DFT results

HSE06 on r2SCAN geometries predicts that an O atom (bonded to 1 Ga and 3 Zn; 2.84 Å from the defect) at an O vacancy holding one H (charge +1; as H on metal; the missing O was bonded to 3 In and 1 Ga; nearest metals In at 2.1 Å, In at 2.2 Å, Ga at 2.3 Å, In at 2.3 Å and Ga at 3.3 Å) in amorphous InGaZnO4 (remark: such values missed their lab check; a learned potential made the glass) has a C_Q(¹⁷O) of -4.32 MHz.
LAK on r2SCAN geometries gives an O atom (bonded to 1 In, 1 Ga and 1 Zn at 1.82 to 2.05 Å) in amorphous 1:3:2 indium-gallium-zinc oxide (pristine, quenched model 3) (remark: such values missed their lab check; a learned potential made the glass) a C_Q(¹⁷O) of 4.22 MHz.
HSE06 on r2SCAN geometries predicts that an O atom (bonded to 2 In and 2 Zn; 3.90 Å from the defect) at an O vacancy holding two H (charge +2; as one H on metal and a hydroxyl; the missing O was bonded to 2 In and 2 Zn; nearest metals Zn at 1.9 Å, In at 2.2 Å, In at 2.2 Å, Zn at 2.6 Å and Zn at 3.5 Å) in amorphous 2:1:1 indium-gallium-zinc oxide (remark: such values missed their lab check; a learned potential made the glass) has a C_Q(¹⁷O) of 1.82 MHz.
r2SCAN predicts that an O atom (bonded to 2 Ga and 1 Zn; 2.57 Å from the defect) at an O vacancy holding two H (charge +2; as one H on metal and a hydroxyl; the missing O was bonded to 3 Ga; nearest metals Ga at 1.8 Å, Ga at 1.9 Å, Ga at 2.2 Å, Ga at 3.4 Å and Ga at 3.7 Å) in amorphous gallium zinc oxide with an atomic Ga:Zn ratio of 5:1 (remark: such values missed their lab check; a learned potential made the glass) has a C_Q(¹⁷O) of 4.61 MHz and an asymmetry η<sub>Q</sub> of the quadrupole coupling tensor of 0.36.
r2SCAN predicts that an O atom (bonded to 3 In and 2 Zn; to 2 In and 2 Zn without the defect; 2.45 Å from the defect) at interstitial H (charge -1; as H on metal; nearest metals Zn at 1.7 Å, Zn at 1.9 Å, In at 2.5 Å, Zn at 2.6 Å and Zn at 2.7 Å) in amorphous indium zinc oxide with an atomic In:Zn ratio of 1:5 (remark: such values missed their lab check; a learned potential made the glass; usually not the lowest form at this charge; the sign means little, as η is near 1) has a C_Q(¹⁷O) of 2.46 MHz and an asymmetry η<sub>Q</sub> of the quadrupole coupling tensor of 0.91.
HSE06 on r2SCAN geometries predicts that an O atom (bonded to 2 In, 1 Ga and 1 Zn; 2.76 Å from the defect) at an O vacancy holding one H (charge -1; as H on metal; the missing O was bonded to 2 In and 1 Zn; nearest metals In at 2.0 Å, Zn at 2.3 Å, In at 2.5 Å, Ga at 2.8 Å and Ga at 3.4 Å) in amorphous 3:2:1 indium-gallium-zinc oxide (remark: such values missed their lab check; a learned potential made the glass; it may ionize in a larger cell; metals trap two of the electrons, and in HSE06 such forms are almost never as stable as charge +1) has a C_Q(¹⁷O) of 1.81 MHz.
r2SCAN gives an O atom (bonded to 4 In; 3.55 Å from the defect) at interstitial H (charge +1; as a hydroxyl; nearest metals Zn at 2.3 Å, In at 2.6 Å, In at 2.7 Å, In at 2.8 Å and In at 2.9 Å) in amorphous 5:1:3 indium-gallium-zinc oxide (remark: such values missed their lab check; a learned potential made the glass; the sign means little, as η is near 1) a C_Q(¹⁷O) of 1.87 MHz and an asymmetry η<sub>Q</sub> of the quadrupole coupling tensor of 0.94.
HSE06 on r2SCAN geometries predicts that an O atom (bonded to 1 In, 1 Ga and 1 Zn; 3.20 Å from the defect) at interstitial H (charge +1; as a hydroxyl; nearest metals Zn at 2.3 Å, Zn at 2.4 Å, Ga at 2.5 Å, In at 2.9 Å and In at 2.9 Å) in amorphous In-Ga-Zn oxide (In:Ga:Zn = 2:1:3) (remark: such values missed their lab check; a learned potential made the glass) has a C_Q(¹⁷O) of 5.91 MHz.
LAK on r2SCAN geometries gives an O atom (bonded to 2 In and 1 Ga; 2.91 Å from the defect) at an O vacancy holding two H (charge 0; as two H on metals; the missing O was bonded to 1 In and 2 Ga; nearest metals Ga at 1.9 Å, Ga at 2.0 Å, In at 2.2 Å, In at 3.5 Å and Ga at 3.7 Å) in amorphous In-Ga oxide (In:Ga = 1:1) (remark: such values missed their lab check; a learned potential made the glass) a C_Q(¹⁷O) of 3.43 MHz.
r2SCAN gives an O atom (bonded to 4 In at 2.04 to 2.56 Å) in amorphous 10:1:1 indium-gallium-zinc oxide (pristine, quenched model 4) (remark: such values missed their lab check; a learned potential made the glass) a C_Q(¹⁷O) of 3.98 MHz and an asymmetry η<sub>Q</sub> of the quadrupole coupling tensor of 0.33.
r2SCAN with semicore states gives an O atom (bonded to 1 In, 1 Ga and 1 Zn at 1.87 to 2.12 Å) in amorphous 4:1:1 indium-gallium-zinc oxide (pristine, quenched model 1) (remark: such values missed their lab check; a learned potential made the glass) a C_Q(¹⁷O) of 4.02 MHz.
LAK on r2SCAN geometries gives an O atom (bonded to 1 In, 1 Ga and 1 Zn; 3.47 Å from the defect) at interstitial H (charge -1; as a hydroxyl; nearest metals Zn at 2.3 Å, Ga at 2.5 Å, Ga at 2.5 Å, Zn at 2.6 Å and Zn at 2.8 Å) in amorphous 2:1:2 indium-gallium-zinc oxide (remark: such values missed their lab check; a learned potential made the glass; metals trap two of the electrons, and in HSE06 such forms are almost never as stable as charge +1) a C_Q(¹⁷O) of 4.97 MHz.
HSE06 on r2SCAN geometries gives an O atom (bonded to 1 In and 3 Zn at 1.94 to 2.08 Å) in amorphous 5:1:6 indium-gallium-zinc oxide (pristine, quenched model 3) (remark: such values missed their lab check; a learned potential made the glass) a C_Q(¹⁷O) of -2.03 MHz.
HSE06 on r2SCAN geometries gives an O atom (bonded to 4 In; 3.66 Å from the defect) at an O vacancy holding two H (charge 0; as two H on metals; the missing O was bonded to 4 In; nearest metals In at 2.1 Å, In at 2.4 Å, In at 2.7 Å, In at 2.8 Å and In at 3.5 Å) in glassy In<sub>2</sub>O<sub>3</sub> (remark: such values missed their lab check; a learned potential made the glass; includes a lasting rearrangement of the glass) a C_Q(¹⁷O) of -3.37 MHz.
HSE06 on r2SCAN geometries predicts that an O atom (bonded to 2 In and 1 Ga at 1.85 to 2.21 Å) in amorphous In-Ga oxide (In:Ga = 3:1) (defect-free, quenched sample 4) (remark: such values missed their lab check; a learned potential made the glass) has a C_Q(¹⁷O) of 5.06 MHz.
r2SCAN gives an O atom (bonded to 2 In and 2 Zn at 1.97 to 2.24 Å) in amorphous In-Zn oxide (In:Zn = 1:3) (defect-free, quenched sample 4) (remark: such values missed their lab check; a learned potential made the glass) a C_Q(¹⁷O) of -2.25 MHz and an asymmetry η<sub>Q</sub> of the quadrupole coupling tensor of 0.48.
r2SCAN gives an O atom (bonded to 1 Ga and 3 Zn; 2.86 Å from the defect) at interstitial H (charge +1; as a hydroxyl; nearest metals Zn at 2.4 Å, Zn at 2.6 Å, Zn at 2.6 Å, Zn at 3.0 Å and Ga at 3.0 Å) in amorphous gallium zinc oxide with an atomic Ga:Zn ratio of 1:5 (remark: such values missed their lab check; a learned potential made the glass) a C_Q(¹⁷O) of -3.78 MHz and an asymmetry η<sub>Q</sub> of the quadrupole coupling tensor of 0.50.
r2SCAN gives an O atom (bonded to 3 Ga; 3.73 Å from the defect) at an O vacancy holding one H (charge +1; as H on metal; the missing O was bonded to 1 In and 2 Ga; nearest metals Ga at 2.0 Å, In at 2.0 Å, Ga at 2.4 Å, Ga at 3.5 Å and Zn at 3.5 Å) in amorphous In-Ga-Zn oxide (In:Ga:Zn = 2:3:1) (remark: such values missed their lab check; a learned potential made the glass) a C_Q(¹⁷O) of 4.84 MHz and an asymmetry η<sub>Q</sub> of the quadrupole coupling tensor of 0.33.
r2SCAN gives an O atom (of a hydroxyl; neighbours Ga at 1.95 Å (which has 4 O), Zn at 2.02 Å (4 O), Zn at 2.25 Å (5 O); H at 0.979 Å; 0.98 Å from the defect) at interstitial H (charge -1; as a hydroxyl; nearest metals Ga at 2.3 Å, Zn at 2.5 Å, Zn at 2.5 Å, Zn at 2.5 Å and Ga at 2.6 Å) in amorphous 4:2:3 indium-gallium-zinc oxide (remark: such values missed their lab check; a learned potential made the glass; it may ionize in a larger cell; metals trap two of the electrons, and in HSE06 such forms are almost never as stable as charge +1; the sign means little, as η is near 1) a C_Q(¹⁷O) of 4.68 MHz and an asymmetry η<sub>Q</sub> of the quadrupole coupling tensor of 0.84.
r2SCAN gives an O atom (bonded to 3 Ga at 1.85 to 2.00 Å) in amorphous In-Ga-Zn oxide (In:Ga:Zn = 1:1:2) (defect-free, quenched sample 3) (remark: such values missed their lab check; a learned potential made the glass) a C_Q(¹⁷O) of 5.48 MHz and an asymmetry η<sub>Q</sub> of the quadrupole coupling tensor of 0.65.
r2SCAN gives an O atom (bonded to 2 In and 2 Zn at 1.96 to 2.18 Å) in amorphous 3:1:1 indium-gallium-zinc oxide (pristine, quenched model 4) (remark: such values missed their lab check; a learned potential made the glass) a C_Q(¹⁷O) of 1.93 MHz and an asymmetry η<sub>Q</sub> of the quadrupole coupling tensor of 0.81.
r2SCAN predicts that an O atom (bonded to 4 In; 3.59 Å from the defect) at an O vacancy (charge +2; the missing O was bonded to 3 In; nearest metals In at 1.9 Å, In at 2.1 Å, In at 2.6 Å, Zn at 2.9 Å and Zn at 3.3 Å) in amorphous In-Zn oxide (In:Zn = 1:1) (remark: such values missed their lab check; a learned potential made the glass) has a C_Q(¹⁷O) of -2.49 MHz and an asymmetry η<sub>Q</sub> of the quadrupole coupling tensor of 0.60.
r2SCAN predicts that an O atom (bonded to 1 Ga and 3 Zn at 1.82 to 2.40 Å) in amorphous gallium zinc oxide with an atomic Ga:Zn ratio of 1:2 (pristine, quenched model 1) (remark: such values missed their lab check; a learned potential made the glass) has a C_Q(¹⁷O) of 3.45 MHz and an asymmetry η<sub>Q</sub> of the quadrupole coupling tensor of 0.48.
r2SCAN gives an O atom (bonded to 3 Ga and 1 Zn; 3.90 Å from the defect) at interstitial H (charge -1; as a hydroxyl; nearest metals Zn at 2.3 Å, Ga at 2.4 Å, Zn at 2.9 Å, In at 2.9 Å and Ga at 3.0 Å) in amorphous In-Ga-Zn oxide (In:Ga:Zn = 1:2:1) (remark: such values missed their lab check; a learned potential made the glass; metals trap two of the electrons, and in HSE06 such forms are almost never as stable as charge +1; includes a lasting rearrangement of the glass) a C_Q(¹⁷O) of 2.22 MHz and an asymmetry η<sub>Q</sub> of the quadrupole coupling tensor of 0.69.